First-principles data

Q: What does r2SCAN+rVV10 give for C2 BaTi2O5(10-1) on Fd-3m Ge(110)?
A: The work of separation is 0.969 J/m2, the shortest interatomic distance across the interface is 1.87 Å and the interfacial dipole shift is -0.388 eV.

Task: estimate the r2SCAN+rVV10 result for ruthenium dioxide (100) (P4₂/mnm)/KNdS₂(101̄4) (R3̄m) (remark: this method failed a lab check: work of separation).
Answer: work of separation 0.983 J/m2

Q: What does r2SCAN+rVV10 give for barium titanate (112̄0) (R3m)/lanthanum disilicate (011) (P2₁/c)?
A: The work of separation is 1.09 J/m2, the shortest interatomic distance across the interface is 2.33 Å and the interfacial dipole shift is 1.69 eV.

Q: What does r2SCAN+rVV10 with HSE06 band edges give for the sodium(100) (Im3̄m)/Sr₃Ti₂O₇(001) (I4/mmm) contact (remark: this method failed a lab check: a barrier's change between two metals on one substrate)?
A: The E_c − E_F at the interface is 0.360 eV and the E_F − E_v at the interface is 3.09 eV.

Task: estimate the r2SCAN+rVV10 result for ThNi₂(0001) (P6/mmm)/aluminum fluoride (011̄2) (R3̄c).
Answer: shortest interatomic distance across the interface 2.49 Å and interfacial dipole shift -2.78 eV

Q: What does r2SCAN+rVV10 give for titanium ditelluride (0001) (P3̄m1)/xenon(111) (Fm3̄m) (remark: this method failed a lab check: work of separation)?
A: The work of separation is 0.153 J/m2.

Q: What does r2SCAN+rVV10 give for sodium bromide (110) (Fm3̄m)/Pb₂OClF(001) (Cmme), lattice match 2?
A: The work of separation is 0.573 J/m2, the shortest interatomic distance across the interface is 2.14 Å and the interfacial dipole shift is -0.234 eV.

Task: estimate the r2SCAN+rVV10 result for lithium chloride (100) (Fm3̄m)/copper gallium sulfide (101) (I4̄2d), lattice match 2.
Answer: work of separation 0.206 J/m2, shortest interatomic distance across the interface 2.44 Å and interfacial dipole shift -0.847 eV

Task: estimate the r2SCAN+rVV10 result for Fm-3m Ag(111) on I4/mcm Co2B(101).
Answer: work of separation 2.69 J/m2, shortest interatomic distance across the interface 2.37 Å and contact potential difference V_CPD 0.109 eV

Task: estimate the r2SCAN+rVV10 result for lanthanum monosulfide (100) (Fm3̄m)/calcium selenide (100) (Fm3̄m) (remark: this method failed a lab check: work of separation).
Answer: work of separation 1.31 J/m2

Q: What does r²SCAN give for the Lu₃Al–alumina interface (remark: a learned potential made the glass)?
A: The vacuum work function of the electrode cleaved from the insulator is 3.07 eV and the W_sep (unrelaxed) is 4.04 J/m2.

Task: estimate the r2SCAN+rVV10 with HSE06 band edges result for xenon(111) (Fm3̄m) with a magnesium telluride (101̄0) (P6₃mc) overlayer.
Answer: valence band offset E_v(MgTe) − E_v(Xe) 2.27 eV and conduction band offset E_c(MgTe) − E_c(Xe) -1.59 eV

Task: estimate the HSE06 with spin–orbit coupling result for the Hg₀.₂₅Mg₀.₇₅S₀.₈₇₅Te₀.₁₂₅/GaAs₀.₅Sb₀.₅ heterojunction, pseudomorphic on InP(110).
Answer: valence band offset E_v(Hg₀.₂₅Mg₀.₇₅S₀.₈₇₅Te₀.₁₂₅) − E_v(GaAs₀.₅Sb₀.₅) -1.51 eV, computed E_g(Hg₀.₂₅Mg₀.₇₅S₀.₈₇₅Te₀.₁₂₅) 2.18 eV and computed E_g(GaAs₀.₅Sb₀.₅) 0.726 eV

Q: What does r2SCAN+rVV10 give for tantalum hemicarbide (101̄0) (P3̄m1)/calcium pyrovanadate (001) (P1̄) (remark: this method failed a lab check: work of separation)?
A: The work of separation is 2.42 J/m2.

Task: estimate the r2SCAN+rVV10 result for ditungsten carbide (010) (Pbcn)/indium tantalate (010) (P2/c).
Answer: shortest interatomic distance across the interface 2.13 Å and interfacial dipole shift 0.780 eV

Task: estimate the r2SCAN+rVV10 with HSE06 band edges result for NaMgAs(001) (P4/nmm) with a tin dioxide (100) (P4₂/mnm) overlayer.
Answer: valence band offset E_v(SnO₂) − E_v(NaMgAs) -3.49 eV and conduction band offset E_c(SnO₂) − E_c(NaMgAs) -2.40 eV

Task: estimate the r2SCAN+rVV10 with HSE06 band edges result for praseodymium oxyiodide (001) (P4/nmm) with a platinum(II) sulfide (112) (P4₂/mmc) overlayer (remark: 4f levels left out).
Answer: valence band offset E_v(PtS) − E_v(PrOI) 1.68 eV and conduction band offset E_c(PtS) − E_c(PrOI) -1.07 eV

Task: estimate the r2SCAN+rVV10 with HSE06 band edges result for silicon diselenide (100) (Ibam) with a lithium zinc phosphide (110) (F4̄3m) overlayer, lattice match 2.
Answer: valence band offset E_v(LiZnP) − E_v(SiSe₂) 1.88 eV and conduction band offset E_c(LiZnP) − E_c(SiSe₂) 1.07 eV

Task: estimate the r2SCAN+rVV10 result for Fm-3m Ag(111) on Fm-3m Xe(111).
Answer: shortest interatomic distance across the interface 3.62 Å and interfacial dipole shift 0.617 eV

Task: estimate the r²SCAN result for In1 O6 Sb1 Zn2 (No. 146).
Answer: mass density 6.79 g/cm³, decomposition energy (negative if stable) 13 meV atom⁻¹ and energy of cohesion 4.17 eV atom⁻¹

Q: What does r2SCAN+rVV10 give for scheelite-type YLF(101) covered by ruthenium aluminide (110)?
A: The separation between the metal and substrate slabs is 1.91 Å.

Q: What does HSE06 with spin–orbit coupling give for the Zn₀.₁₈₇₅Cd₀.₈₁₂₅Se/Hg₀.₆₂₅Cd₀.₃₇₅S₀.₈₇₅Se₀.₁₂₅ heterojunction, pseudomorphic on InP(001)?
A: The conduction band offset E_c(Hg₀.₆₂₅Cd₀.₃₇₅S₀.₈₇₅Se₀.₁₂₅) − E_c(Zn₀.₁₈₇₅Cd₀.₈₁₂₅Se) is -0.711 eV, the valence band offset E_v(Zn₀.₁₈₇₅Cd₀.₈₁₂₅Se) − E_v(Hg₀.₆₂₅Cd₀.₃₇₅S₀.₈₇₅Se₀.₁₂₅) is 0.103 eV, the computed E_g(Zn₀.₁₈₇₅Cd₀.₈₁₂₅Se) is 1.46 eV and the computed E_g(Hg₀.₆₂₅Cd₀.₃₇₅S₀.₈₇₅Se₀.₁₂₅) is 0.849 eV.

Q: What does r2SCAN+rVV10 give for silver(111) (Fm3̄m)/yttrium orthoaluminate (110) (Pnma), lattice match 3?
A: The shortest interatomic distance across the interface is 2.36 Å and the interfacial dipole shift is 0.772 eV.

Q: What does r2SCAN+rVV10 give for LuIr₂(111) (Fd3̄m)/indium monoselenide (0001) (R3m) (remark: this method failed a lab check: work of separation)?
A: The work of separation is 1.85 J/m2.

Q: What does r2SCAN+rVV10 with HSE06 band edges give for monolayer hafnium diselenide contacted by titanium(0001) (remark: the sheet didn't stay whole; this method failed a lab check: a barrier's change between two contacts, against spectra)?
A: The E_c − E_F at the interface is 0.426 eV and the E_F − E_v at the interface is 0.710 eV.

Q: What does r2SCAN+rVV10 with HSE06 band edges give for the aluminum(111) (Fm3̄m)/La₂Pd₂O₅(110) (P4₂/m) contact (remark: this method failed a lab check: a barrier's change between two metals on one substrate)?
A: The E_c − E_F at the interface is 0.758 eV and the E_F − E_v at the interface is 2.10 eV.

Task: estimate the r2SCAN+rVV10 result for LaCuO₃(101̄4) (R3̄c)/tungsten carbide (112̄0) (P6̄m2).
Answer: work of separation 4.35 J/m2, shortest interatomic distance across the interface 1.39 Å and contact potential difference V_CPD 1.10 eV

Q: What does r2SCAN+rVV10 with HSE06 band edges give for carbon monofluoride/gallium selenide bilayer (remark: this method failed a lab check: barrier for holes)?
A: The valence band offset E_v(GaSe) − E_v(CF) is 2.63 eV.

Task: estimate the r2SCAN+rVV10 result for rhodium silicide (110) (P2₁3)/calcium orthostannate (101) (Pbam), lattice match 2 (remark: this method failed a lab check: work of separation).
Answer: work of separation 1.62 J/m2

Task: estimate the GGA-PBEsol result for a (101̄2) slab of titanium vanadium germanide Ti₃V₂Ge₃ (No. 193).
Answer: specific surface energy 2.32 J/m2

Q: What does r2SCAN+rVV10 give for Pnma CaZrO3(010) on Fm-3m CaF2(110)?
A: The work of separation is 1.31 J/m2, the shortest interatomic distance across the interface is 2.18 Å and the interfacial dipole shift is 1.25 eV.

Q: What does r2SCAN+rVV10 give for antimony trisulfide (100) (Pnma)/barium fluoride (111) (Fm3̄m)?
A: The work of separation is 0.244 J/m2, the shortest interatomic distance across the interface is 2.59 Å and the interfacial dipole shift is 0.231 eV.